{"compound": "aqueous-phase [Mn(C2H3O2)(OH)(H2O)4]", "system": "distorted octahedral, sextet, ligand bound by 1 carboxyl O; ligand, in any protonation state: acetate", "method": "ωB97M-V/SMD//B3LYP-D4 with no outer waters", "q_IAO(Mn) [e]": 1.43, "IAO charge on the acetate ligand [e]": -0.77, "mean IAO fragment charge per aquo ligand [e]": 0.02, "partial charge on the hydroxide ligand from intrinsic atomic orbital analysis [e]": -0.75, "partial charge on the most positive H atom from intrinsic atomic orbital analysis [e]": 0.430, "spin population at the Mn center": 4.79}